First-principles data

At the r²SCAN level, an O atom (bonded to 2 In and 1 Ga; 3.32 Å from the defect) at an O vacancy (charge 0; the missing O was bonded to 3 In and 1 Zn; nearest metals In at 2.0 Å, In at 2.1 Å, Zn at 2.5 Å, In at 2.7 Å and Zn at 2.9 Å) in amorphous In-Ga-Zn oxide (In:Ga:Zn = 3:1:1) (remark: such values missed their lab check; a learned potential made the glass; it may ionize in a larger cell) shows a ¹⁷O quadrupole coupling constant (C_Q) of 5.40 MHz and an EFG asymmetry parameter η of 0.37.
At the r²SCAN level, an O atom (bonded to 2 In and 2 Zn; 2.97 Å from the defect) at interstitial H (charge -1; as a hydroxyl; nearest metals Ga at 2.4 Å, In at 2.4 Å, Ga at 2.5 Å, Zn at 2.6 Å and Ga at 2.7 Å) in amorphous In-Ga-Zn-O (In:Ga:Zn = 1:4:1) (remark: such values missed their lab check; a learned potential made the glass; metals trap two of the electrons, and in HSE06 such forms are almost never as stable as charge +1) shows a ¹⁷O quadrupole coupling constant (C_Q) of 2.55 MHz and an EFG asymmetry parameter η of 0.64.
At the r2SCAN with semicore states level, an O atom (bonded to 3 In at 2.00 to 2.21 Å) in amorphous In-Zn oxide (In:Zn = 5:1) (defect-free, quenched sample 5) (remark: such values missed their lab check; a learned potential made the glass) shows a ¹⁷O quadrupole coupling constant (C_Q) of 4.38 MHz.
At the r2SCAN with semicore states level, an O atom (bonded to 3 In at 2.11 to 2.24 Å) in amorphous In-Zn-O with In:Zn = 2:1 (pristine, quenched model 4) (remark: such values missed their lab check; a learned potential made the glass) shows a ¹⁷O quadrupole coupling constant (C_Q) of -3.82 MHz.
At the LAK on r2SCAN geometries level, an O atom (bonded to 1 In, 1 Ga and 2 Zn; 3.45 Å from the defect) at an O vacancy (charge 0; the missing O was bonded to 2 In and 1 Zn; nearest metals In at 1.7 Å, In at 2.2 Å, Zn at 2.4 Å, In at 3.0 Å and In at 3.1 Å) in amorphous In-Ga-Zn-O (In:Ga:Zn = 2:1:3) (remark: such values missed their lab check; a learned potential made the glass) shows a ¹⁷O quadrupole coupling constant (C_Q) of 2.30 MHz.
According to LAK on r2SCAN geometries, an O atom (bonded to 2 In and 1 Ga at 1.84 to 2.13 Å) in amorphous In-Ga-Zn-O (In:Ga:Zn = 1:1:2) (pristine, quenched model 7) (remark: such values missed their lab check; a learned potential made the glass) has a ¹⁷O quadrupole coupling constant (C_Q) of 4.66 MHz.
At the LAK on r2SCAN geometries level, an O atom (bonded to 3 Ga; 2.71 Å from the defect) at an O vacancy with one H 2.2 Å away (charge -1; as H on metal; the missing O was bonded to 2 Ga and 1 Zn; the metals nearest to the vacant site are Ga at 1.2 Å, Zn at 1.9 Å, Ga at 2.4 Å, Ga at 2.7 Å and Zn at 3.1 Å) in amorphous Ga-Zn-O with Ga:Zn = 2:1 (remark: such values missed their lab check; a learned potential made the glass; metals trap two of the electrons) shows a ¹⁷O quadrupole coupling constant (C_Q) of 6.14 MHz.
According to r2SCAN with semicore states, an O atom (bonded to 3 In and 1 Zn at 1.94 to 2.54 Å) in amorphous In-Ga-Zn-O (In:Ga:Zn = 3:2:1) (pristine, quenched model 4) (remark: such values missed their lab check; a learned potential made the glass) has a ¹⁷O quadrupole coupling constant (C_Q) of 4.70 MHz.
According to r²SCAN, an O atom (bonded to 2 Ga and 2 Zn; 3.90 Å from the defect) at an O vacancy (charge 0; the missing O was bonded to 2 In and 1 Zn; nearest metals In at 1.9 Å, Zn at 2.3 Å, Zn at 2.6 Å, In at 2.7 Å and Zn at 3.2 Å) in amorphous In-Ga-Zn-O (In:Ga:Zn = 2:1:2) (remark: such values missed their lab check; a learned potential made the glass; it may ionize in a larger cell) has a ¹⁷O quadrupole coupling constant (C_Q) of 1.83 MHz and an EFG asymmetry parameter η of 0.21.
At the LAK on r2SCAN geometries level, an O atom (bonded to 1 In, 1 Ga and 1 Zn; 3.79 Å from the defect) at interstitial H (charge -1; as a hydroxyl; nearest metals Ga at 2.4 Å, Ga at 2.4 Å, Zn at 2.6 Å, Ga at 3.2 Å and Ga at 3.3 Å) in amorphous InGaZnO4 (cooled at 3 K/ps) (remark: such values missed their lab check; a learned potential made the glass; it may ionize in a larger cell; metals trap two of the electrons, and in HSE06 such forms are almost never as stable as charge +1) shows a ¹⁷O quadrupole coupling constant (C_Q) of 4.65 MHz.
At the r²SCAN level, an O atom (bonded to 3 Ga; to 4 Ga without the defect; 2.64 Å from the defect) at an O vacancy with one H 2.8 Å away (charge -1; as H on metal; the missing O was bonded to 3 Ga; the metals nearest to the vacant site are Ga at 1.5 Å, Ga at 1.6 Å, Ga at 2.3 Å, Ga at 2.9 Å and Ga at 3.1 Å) in amorphous Ga-Zn-O with Ga:Zn = 5:1 (remark: such values missed their lab check; a learned potential made the glass; metals trap two of the electrons) shows a ¹⁷O quadrupole coupling constant (C_Q) of 3.36 MHz and an EFG asymmetry parameter η of 0.54.
At the r²SCAN level, an O atom (neighbours Ga at 1.76 Å (which has 3 O), In at 2.06 Å (6 O), Zn at 2.17 Å (5 O); 3.11 Å from the defect) at an O vacancy (charge +2; the missing O was bonded to 2 In and 2 Ga; nearest metals Ga at 2.4 Å, In at 2.5 Å, Ga at 2.6 Å, In at 2.9 Å and In at 3.6 Å) in amorphous In-Ga-Zn oxide (In:Ga:Zn = 2:3:1) (remark: such values missed their lab check; a learned potential made the glass) shows a ¹⁷O quadrupole coupling constant (C_Q) of 6.25 MHz and an EFG asymmetry parameter η of 0.62.
At the HSE06 on r2SCAN geometries level, an O atom (bonded to 2 Ga and 2 Zn; 3.25 Å from the defect) at an O vacancy (charge +2; the missing O was bonded to 4 Zn; nearest metals Zn at 2.1 Å, Zn at 2.6 Å, Zn at 2.8 Å, Zn at 2.9 Å and Ga at 3.5 Å) in amorphous In-Ga-Zn-O (In:Ga:Zn = 1:3:6) (remark: such values missed their lab check; a learned potential made the glass) shows a ¹⁷O quadrupole coupling constant (C_Q) of 3.32 MHz.
At the r2SCAN with semicore states level, an O atom (bonded to 3 Ga at 1.84 to 2.27 Å) in amorphous In-Ga-O with In:Ga = 1:1 (pristine, quenched model 7) (remark: such values missed their lab check; a learned potential made the glass) shows a ¹⁷O quadrupole coupling constant (C_Q) of 4.52 MHz.
At the HSE06 on r2SCAN geometries level, an O atom (neighbours Ga at 1.87 Å (which has 4 O), Ga at 1.90 Å (3 O), Zn at 2.05 Å (4 O); 2.06 Å from the defect) at an O vacancy (charge 0; the missing O was bonded to 2 Ga and 1 Zn; nearest metals Ga at 1.4 Å, Zn at 1.9 Å, Ga at 2.0 Å, Ga at 3.3 Å and Ga at 3.4 Å) in amorphous Ga-Zn-O with Ga:Zn = 1:1 (remark: such values missed their lab check; a learned potential made the glass) shows a ¹⁷O quadrupole coupling constant (C_Q) of 6.13 MHz and an EFG asymmetry parameter η of 0.34.
According to LAK on r2SCAN geometries, an O atom (bonded to 4 In at 2.15 to 2.32 Å) in amorphous In-Ga-O with In:Ga = 2:1 (pristine, quenched model 8) (remark: such values missed their lab check; a learned potential made the glass) has a ¹⁷O quadrupole coupling constant (C_Q) of -2.74 MHz.
At the HSE06 on r2SCAN geometries level, an O atom (bonded to 3 In; 3.24 Å from the defect) at an O vacancy holding one H (charge +1; as H on metal; the missing O was bonded to 2 In and 2 Zn; nearest metals Zn at 1.9 Å, In at 2.3 Å, Zn at 2.6 Å, In at 2.7 Å and Zn at 3.1 Å) in amorphous In-Zn-O with In:Zn = 1:2 (remark: such values missed their lab check; a learned potential made the glass) shows a ¹⁷O quadrupole coupling constant (C_Q) of 4.57 MHz.
At the LAK on r2SCAN geometries level, an O atom (bonded to 4 Zn; 2.84 Å from the defect) at an O vacancy holding one H (charge +1; as H on metal; the missing O was bonded to 4 Zn; nearest metals Zn at 1.9 Å, Zn at 2.0 Å, Zn at 2.0 Å, Zn at 2.6 Å and In at 3.0 Å) in amorphous In-Zn oxide (In:Zn = 1:5) (remark: such values missed their lab check; a learned potential made the glass) shows a ¹⁷O quadrupole coupling constant (C_Q) of 3.85 MHz.
According to LAK on r2SCAN geometries, an O atom (bonded to 2 In and 1 Zn; 3.45 Å from the defect) at an O vacancy holding one H (charge -1; as H on metal; the missing O was bonded to 1 In, 1 Ga and 1 Zn; nearest metals Ga at 1.5 Å, In at 1.9 Å, Zn at 2.4 Å, Ga at 3.4 Å and Ga at 3.6 Å) in amorphous In-Ga-Zn oxide (In:Ga:Zn = 2:1:1) (remark: such values missed their lab check; a learned potential made the glass; it may ionize in a larger cell; metals trap two of the electrons, and in HSE06 such forms are almost never as stable as charge +1) has a ¹⁷O quadrupole coupling constant (C_Q) of 4.33 MHz.
According to LAK on r2SCAN geometries, an O atom (of a hydroxyl; neighbours In at 2.14 Å (which has 5 O), In at 2.28 Å (5 O), In at 2.34 Å (6 O); H at 1.027 Å; 1.03 Å from the defect) at interstitial H (charge +1; as a hydroxyl; nearest metals In at 2.6 Å, In at 2.7 Å, In at 2.7 Å, In at 2.9 Å and In at 2.9 Å) in amorphous form of In2O3 (remark: such values missed their lab check; a learned potential made the glass) has a ¹⁷O quadrupole coupling constant (C_Q) of -3.64 MHz and an EFG asymmetry parameter η of 0.50.
According to LAK on r2SCAN geometries, an O atom (bonded to 2 In and 2 Zn; 3.32 Å from the defect) at interstitial H (charge -1; as a hydroxyl; nearest metals Zn at 2.3 Å, Zn at 2.4 Å, Zn at 2.4 Å, In at 2.7 Å and Zn at 2.8 Å) in amorphous In-Zn-O with In:Zn = 1:3 (remark: such values missed their lab check; a learned potential made the glass; it may ionize in a larger cell; metals trap two of the electrons, and in HSE06 such forms are almost never as stable as charge +1; includes a lasting rearrangement of the glass) has a ¹⁷O quadrupole coupling constant (C_Q) of 2.19 MHz.
At the r²SCAN level, an O atom (bonded to 4 Zn; 3.26 Å from the defect) at an O vacancy holding two H (charge 0; as two H on metals; the missing O was bonded to 4 Zn; nearest metals Zn at 2.0 Å, Zn at 2.1 Å, Zn at 2.4 Å, Zn at 2.8 Å and Zn at 2.9 Å) in amorphous Ga-Zn-O with Ga:Zn = 1:5 (remark: such values missed their lab check; a learned potential made the glass; includes a lasting rearrangement of the glass) shows a ¹⁷O quadrupole coupling constant (C_Q) of 2.00 MHz and an EFG asymmetry parameter η of 0.55.
At the LAK on r2SCAN geometries level, an O atom (of a hydroxyl; neighbours In at 2.16 Å (which has 6 O), In at 2.23 Å (5 O), In at 2.51 Å (6 O); H at 0.988 Å; 0.99 Å from the defect) at interstitial H (charge +1; as a hydroxyl; nearest metals Ga at 2.6 Å, In at 2.6 Å, In at 2.8 Å, In at 3.0 Å and In at 3.3 Å) in amorphous In-Ga-Zn-O (In:Ga:Zn = 4:1:1) (remark: such values missed their lab check; a learned potential made the glass; the structure isn't a minimum in HSE06; includes a lasting rearrangement of the glass; the sign means little, as η is near 1) shows a ¹⁷O quadrupole coupling constant (C_Q) of -5.11 MHz and an EFG asymmetry parameter η of 0.76.
At the LAK on r2SCAN geometries level, an O atom (neighbours Ga at 1.84 Å (which has 4 O), Ga at 1.89 Å (5 O), Ga at 2.13 Å (5 O); 2.47 Å from the defect) at an O vacancy with one H 2.9 Å away (charge -1; as H on metal; the missing O was bonded to 3 Ga; the metals nearest to the vacant site are Ga at 1.3 Å, Ga at 1.6 Å, Ga at 2.6 Å, Ga at 3.5 Å and Ga at 3.5 Å) in amorphous Ga2O3 (remark: such values missed their lab check; a learned potential made the glass; metals trap two of the electrons) shows a ¹⁷O quadrupole coupling constant (C_Q) of -2.80 MHz and an EFG asymmetry parameter η of 0.86.
At the LAK on r2SCAN geometries level, an O atom (bonded to 3 In at 2.09 to 2.23 Å) in amorphous In-Ga-Zn-O (In:Ga:Zn = 5:1:6) (pristine, quenched model 6) (remark: such values missed their lab check; a learned potential made the glass) shows a ¹⁷O quadrupole coupling constant (C_Q) of 4.18 MHz.
According to HSE06 on r2SCAN geometries, an O atom (bonded to 2 In and 2 Ga; 3.70 Å from the defect) at an O vacancy holding one H (charge -1; as H on metal; the missing O was bonded to 4 In; nearest metals In at 1.7 Å, In at 2.3 Å, In at 2.4 Å, In at 2.7 Å and In at 3.2 Å) in amorphous In-Ga-O with In:Ga = 3:1 (remark: such values missed their lab check; a learned potential made the glass; it may ionize in a larger cell; metals trap two of the electrons, and in HSE06 such forms are almost never as stable as charge +1) has a ¹⁷O quadrupole coupling constant (C_Q) of -2.60 MHz.
At the LAK on r2SCAN geometries level, an O atom (bonded to 1 Ga and 3 Zn at 1.88 to 2.15 Å) (the higher in coupling of 2 such) in amorphous Ga-Zn-O with Ga:Zn = 1:2 (pristine, quenched model 3) (remark: such values missed their lab check; a learned potential made the glass) shows a ¹⁷O quadrupole coupling constant (C_Q) of -2.07 MHz.
According to r²SCAN, an O atom (bonded to 1 In and 2 Ga; 3.12 Å from the defect) at an O vacancy with one H 4.1 Å away (charge +1; as H on metal; the missing O was bonded to 3 Ga; the metals nearest to the vacant site are Ga at 2.2 Å, Ga at 2.6 Å, Ga at 2.9 Å, Ga at 3.1 Å and Ga at 3.1 Å) in amorphous In-Ga-O with In:Ga = 1:5 (remark: such values missed their lab check; a learned potential made the glass) has a ¹⁷O quadrupole coupling constant (C_Q) of 5.96 MHz and an EFG asymmetry parameter η of 0.52.
At the r2SCAN with semicore states level, an O atom (bonded to 1 In and 2 Ga at 1.83 to 2.12 Å) (the lower in coupling of 2 such) in amorphous In-Ga-O with In:Ga = 1:2 (pristine, quenched model 8) (remark: such values missed their lab check; a learned potential made the glass) shows a ¹⁷O quadrupole coupling constant (C_Q) of 5.66 MHz.